Calculated properties

Calculations on Sc4MoWN8 (F222) with MACE-MPA-0+D3(BJ) (machine-learned potential) yield a formation energy of -1.20 eV/atom.
With AM05, we obtain for Ba2SiSe4 (No. 11) (remark: doubtful: it includes the strain energy of another functional's geometry) a formation energy of -1.46 eV/atom.
Calculations on MgHg2ZnTeS3 (No. 8) with r²SCAN yield a formation energy of -0.68 eV/atom.
Calculations on YInGaAlN4 (No. 6) with HSE yield a formation energy of -0.78 eV/atom.
Calculations on WV2S6 (No. 148) with r2SCAN+rVV10 yield a formation energy of -0.96 eV/atom.
With MS0, we obtain for ZrAuIn (No. 194) a formation energy of -0.60 eV/atom.
With HSE06+D3(BJ), we obtain for Pt3S4TeSe (No. 8) (remark: doubtful: it relaxed to a cell whose proportions differ from the given one's by over 8%) a formation energy of -0.48 eV/atom.
Calculations on Mg2TiCu (I4/mmm) with GGA-PBEsol yield a formation energy of 0.04 eV/atom.
Calculations on Ti3InN (No. 221) with LDA (remark: doubtful: it includes the strain energy of another functional's geometry) yield a formation energy of -1.11 eV/atom.
Calculations on Na2NiO2 (No. 166) with vdW-DF-cx (remark: doubtful: it includes the strain energy of another functional's geometry) yield a formation energy of -0.96 eV/atom.
With vdW-DF3-opt1, we obtain for CaRu2GeAs (No. 107) a formation energy of -0.59 eV/atom.
With r²SCAN, we obtain for NaAu2AlF6 (No. 148) a formation energy of -2.26 eV/atom.